Task: estimate the HSE06+D3(BJ) result for a two-dimensional (2D) nanosheet of α-zirconium nitride chloride (space group Pmmn, No. 59) (2 layers).
Answer: E_vac − E_VBM 7.2 eV

Q: What does DFT (r2SCAN) give for a (110)-oriented slab of Y5PdTe4 (about 13 Å thick (on the ordered crystal's own axes), with Se for the outermost Te)?
A: The workfunction is 3.0 eV.